Simulation summary

| Crystal | Method | Result |
|---|---|---|
| H–Si–S–Si(NH)–H dimers at +1% strain | DFT-PBE | destabilisation due to strain and steric congestion 1.13 eV per dimer; electron removal energy 5.04 eV |
| H3CO–Si–NH–Si–Cl dimer under +1.5% strain | DFT-PBE | destabilisation due to strain and steric congestion 0.27 eV per dimer |
| F–Si(O)–CH2–Si–CH3 dimer structure at a strain of +1% | DFT-PBE | destabilisation due to strain and steric congestion 1.11 eV per dimer |
| −1%-strained surface terminated by H2N–Si–NH–Si(O)(O)–CH3 dimers | DFT-PBE | destabilisation due to strain and steric congestion 0.88 eV per dimer; electron removal energy 3.68 eV |
| Cl–Si–CH2–Si–H surface dimer (ε = −1%) | DFT-PBE | destabilisation due to strain and steric congestion 0.37 eV per dimer; electron removal energy 4.78 eV |
| HO–Si(NH)–O–Si–H surface dimer under +1.5% strain | DFT-PBE | destabilisation due to strain and steric congestion 0.62 eV per dimer; electron removal energy 3.85 eV |
| H3CO–Si–CH2–Si(O)(O)–Br surface dimer under +1% strain | DFT-PBE | destabilisation due to strain and steric congestion 1.42 eV per dimer; electron removal energy 4.64 eV |
| H3CO–Si–Si–NH2 surface dimer under +1.8% strain | DFT-PBE | destabilisation due to strain and steric congestion 0.18 eV per dimer; electron removal energy 3.77 eV |
| Si(O)–Si dimer terminated by NC (left) and H (right) at a strain of +1% | DFT-PBE | destabilisation due to strain and steric congestion 1.12 eV per dimer; electron removal energy 7.07 eV |
| S-bridged dimer HCC-Si-S-Si-Cl (ε = −1%) | DFT-PBE | destabilisation due to strain and steric congestion 1.33 eV per dimer; electron removal energy 4.50 eV |
| H2N-Si-Si(NH)-Cl dimer structure (ε = +1.5%) | DFT-PBE | destabilisation due to strain and steric congestion 0.94 eV per dimer; electron removal energy 4.67 eV |
| surface made up of NC–Si–O–Si–Cl dimer units | DFT-PBE | destabilisation due to strain and steric congestion 0.58 eV per dimer |
| H–Si(NH)–O–Si(NH)–OCH3 dimers at −1% strain | DFT-PBE | destabilisation due to strain and steric congestion 2.01 eV per dimer; electron removal energy 3.63 eV |
| H2N–Si–O–Si–CN dimers at +0.5% strain | DFT-PBE | destabilisation due to strain and steric congestion 0.16 eV per dimer; electron removal energy 6.30 eV |
| H–Si(O)–O–Si–NH2 dimers | DFT-PBE | destabilisation due to strain and steric congestion 0.63 eV per dimer; electron removal energy 4.67 eV |
| H2N–Si(CH2)–NH–Si–H dimer under +1.5% strain | DFT-PBE | destabilisation due to strain and steric congestion 1.12 eV per dimer; electron removal energy 3.61 eV |
| HO-Si-O-Si-OH surface dimer (ε = −1%) | DFT-PBE | destabilisation due to strain and steric congestion -0.43 eV per dimer; electron removal energy 4.73 eV |
| H3CO–Si–CH2–Si(O)–Br surface dimer under +1% strain | DFT-PBE | destabilisation due to strain and steric congestion 1.38 eV per dimer; electron removal energy 4.47 eV |
| H2N–Si–Si–H dimer under −1% strain | DFT-PBE | destabilisation due to strain and steric congestion 0.06 eV per dimer; electron removal energy 4.02 eV |
| H3C-Si-Si(O)(O)-NH2 dimer configuration at ε = −1% | DFT-PBE | destabilisation due to strain and steric congestion 0.78 eV per dimer; electron removal energy 3.47 eV |
| H–Si–NH–Si(O)(O)–SH dimer under −1% strain | DFT-PBE | destabilisation due to strain and steric congestion 0.60 eV per dimer; electron removal energy 4.31 eV |
| CH2-bridged dimer H2N–Si(NH)–CH2–Si–OH subjected to +0.5% strain | DFT-PBE | destabilisation due to strain and steric congestion 1.09 eV per dimer; electron removal energy 3.25 eV |
| HS–Si(O)–O–Si–H surface dimer under +1% strain | DFT-PBE | destabilisation due to strain and steric congestion 0.68 eV per dimer |
| −1% strained surface of H2N–Si–O–Si(O)–OH dimers | DFT-PBE | destabilisation due to strain and steric congestion 0.38 eV per dimer; electron removal energy 4.00 eV |